Computed values

[RPBE] η-N3Ta2(013) slab, slab: large: adsorption energy of atomic oxygen at the GGA-RPBE level = 0.077 eV